Calculated properties

| compound | case | functional | remark | result |
|---|---|---|---|---|
| amorphous SiO2 of ordinary density, built by bond switching | one NH3 molecule, at one cell's bottleneck, in a ring of 7 Si and 7 O atoms, centred 2.23 Å from the nearest atom of the undisturbed glass, closest contact H to O 1.87 Å | r2SCAN+rVV10 | not checked against measurements; the glass is a bond-switching model; a lower path may be missing | overall permeation barrier along the optimal minimum-energy path (MEP) through the glass, referenced to the isolated gas species 0.36 eV; energy barrier for diffusion along the easiest path through the glass (highest point minus lowest-energy site) 0.98 eV; change in the permeation barrier due to zero-point motion 0.13 eV |
| Si₂₇C₁₈O₄₅H₅₄ supercell representing low-k OSG (SiCOH) with 2 terminal methyls per 3 Si | one Kr atom, at the limiting aperture of a single model cell, centered 1.68 Å from the closest atom of the undeformed glass, with a nearest contact of 2.74 Å from diffusant Kr to network H | rev-vdW-DF2 on r2SCAN+rVV10 geometries | not checked against measurements; the glass is a bond-switching model | overall permeation barrier along the optimal minimum-energy path (MEP) through the glass, referenced to the isolated gas species 0.44 eV; energy barrier for diffusion along the easiest path through the glass (highest point minus lowest-energy site) 0.68 eV |